{"compound": "SrTeO4 (strontium tellurate)", "space_group": "P2/c, No. 13", "system": "(010) slab, 18.1 Å thick layer", "method": "rev-vdW-DF2", "ionization potential [eV]": 5.62}
{"compound": "CoNi4Si10", "space_group": "C2/m, No. 12", "system": "Ge incorporated on the Si sublattice (site 1 of 5), 1 out of 30", "method": "DFT-HSE06", "ΔE_sub [eV]": 0.56}
{"compound": "ZnIn2Se4 (zinc indium selenide)", "space_group": "P-42m, No. 111", "system": "P incorporated on the Se sublattice, 1 out of 16", "method": "r2SCAN+rVV10", "total spin magnetic moment of the cell [Bohr magnetons]": 1, "largest single-site spin moment (m_max) [Bohr magnetons]": 0.469}
{"compound": "spinel Mg2VO4", "system": "Au incorporated on the vanadium sublattice, 1 out of 4", "method": "DFT-r2SCAN", "remark": "doubtful", "spin polarization P close to the Fermi level [%]": 32.16, "total spin magnetic moment of the cell [Bohr magnetons]": 2.402}
{"compound": "Ti2N2O", "space_group": "Cmc21", "method": "DFT (LDA)", "mean atomic volume [A^3/atom]": 15.8}
{"compound": "PtAuAgZn", "space_group": "P4mm, No. 99", "system": "Mn incorporated on the Pt sublattice, 1 out of 8", "method": "DFT-r2SCAN", "density of electronic states g(E) within roughly 0.4 eV on either side of the Fermi level [states/eV per atom]": 0.285, "spin polarization P close to the Fermi level [%]": -5.77, "total spin magnetic moment of the cell [Bohr magnetons]": 4.366, "largest single-site spin moment (m_max) [Bohr magnetons]": 4.248}
{"compound": "(100)-oriented Sc2PdSi2 surface", "space_group": "P4/mbm, No. 127", "system": "9.5 Å thick layer", "method": "TM", "remark": "doubtful: it includes the strain energy of another functional's geometry", "surface energy γ [J/m2]": 1.96}
{"compound": "Sr2SiO4", "space_group": "P21/m", "system": "(110) surface, 7.7 Å film", "method": "SCAN+rVV10", "E_vac − E_CBM [eV]": 0.84}
{"compound": "Pd2P", "space_group": "Cmc2_1, No. 36", "system": "Te incorporated on the P sublattice (9-fold site), Te doping level: 25%", "method": "DFT-PBEsol", "density of electronic states g(E) within roughly 0.4 eV on either side of the Fermi level [states/eV per atom]": 0.356}
{"compound": "Sc2BiSbSe6", "space_group": "Cm, No. 8", "method": "HISS+SOC", "theoretical band gap [eV]": 0.77}
{"compound": "(101)-oriented PdCo2Ge2 surface", "space_group": "P4/mbm, No. 127", "system": "8.8 Å thick layer", "method": "optB88-vdW", "magnetic moment [Bohr magnetons per atom]": 0.12}
{"compound": "Na2YInI6", "space_group": "R3, No. 146", "system": "neutral antisite In on the Na sublattice (site 1 of 2), 30-atom supercell", "method": "DFT-HSE06", "mean radial shift ⟨Δr⟩ of the defect's first neighbours (negative if inward) [Å]": 0.151, "maximum change in position of a host atom [Å]": 0.286}
{"compound": "Zr4ZnN3", "space_group": "P6_3/mmc, No. 194", "method": "r2SCAN+rVV10", "density of electronic states g(E) within roughly 0.4 eV on either side of the Fermi level [states/eV per atom]": 0.378}
{"compound": "Ba2Ca2Ag4Te3SF4", "space_group": "I4mm", "method": "DFT-r2SCAN", "harmonic average of the effective mass of holes over crystal directions [m_0]": 0.559, "excess enthalpy over a mechanical mixture of P4mm BaCaAg2Te2F2 and P4mm BaCaAg2S2F2 [meV per atom]": 20.97}
{"compound": "Nb2V5Mo5", "space_group": "C2/m, No. 12", "system": "neutral antisite vanadium on the Nb sublattice, 36-atom cell, chemical potentials of the pure elements", "method": "DFT-r2SCAN", "defect formation enthalpy ΔH_f [eV]": -0.09}
{"compound": "Mg2Ir5B2As", "space_group": "P4/mbm, No. 127", "method": "DFT-r2SCAN", "a [Å]": 9.400, "unit-cell parameter c [Å]": 2.960}
{"compound": "Ta2S3", "space_group": "P6_322, No. 182", "system": "Hf incorporated on the Ta sublattice (site 1 of 3), 1 out of 24", "method": "DFT-PBEsol", "ΔE_sub [eV]": -0.97}
{"compound": "(101)-oriented Zr5Mo surface", "space_group": "P4/mmm, No. 123", "system": "9.5 Å thick layer", "method": "DFT-r2SCAN", "density of electronic states g(E) within roughly 0.2 eV on either side of the Fermi level [states/eV per atom]": 1.402}
{"compound": "Ga5Al3As6Sb2", "space_group": "Pm", "system": "neutral As vacancy (site 6 of 6), 32-atom cell, from the pure elements", "method": "AM05", "remark": "doubtful: it includes the strain energy of another functional's geometry", "defect formation enthalpy ΔH_f [eV]": 3.18}
{"compound": "YPdGe2", "space_group": "P2_1/m, No. 11", "system": "Zr incorporated on the Y sublattice, 1 out of 8", "method": "DFT-r2SCAN", "ΔE_sub [eV]": 1.29}
{"compound": "Ga3Al2P5", "space_group": "Imm2", "system": "(100) surface, 3.9 Å film", "method": "DFT-HSE06", "theoretical minimum direct energy gap [eV]": 2.837}
{"compound": "Pt3Al", "space_group": "I4/mcm", "method": "rMS-RPBEl", "density of electronic states g(E) within roughly 0.4 eV on either side of the Fermi level [states/eV per atom]": 0.490}
{"compound": "Si6C5Ge", "space_group": "C222, No. 21", "system": "neutral antisite Si on the Ge sublattice, 48-atom supercell", "method": "DD-r2SCANH", "theoretical widest gap in the density of states around E_F [eV]": 1.062, "theoretical electronic gap between occupied and empty levels [eV]": 1.062}
{"compound": "HfTi3Mn2", "space_group": "P4/mmm", "system": "(101) surface, 11.4 Å film", "method": "DFT-PBEsol", "magnetic moment [Bohr magnetons per atom]": 0.14}